DFT results

DFT-PBEsol run on antipolar orthorhombic (Pbca) ZrO2 with Y on 6.25% of the cation sites and Nb on 6.25% of the cation sites, clamped to the polar phase's (001) plane at +2% biaxial strain, in its own lowest orientation, one quasi-random Zr28Y2Nb2O64 cell (remark: not checked against measurements) finished: ΔE vs. polar Pca21 film = -14.1 meV per formula unit
DFT (r2SCAN) run on amorphous Ga-Zn oxide (Ga:Zn = 1:5), O atom (bonded to 4 Zn at 1.87 to 2.07 Å), defect-free, quenched sample 4 (remark: such values missed their lab check; a learned potential made the glass) finished: ¹⁷O quadrupolar coupling constant C_Q = -2.26 MHz, ηQ = 0.72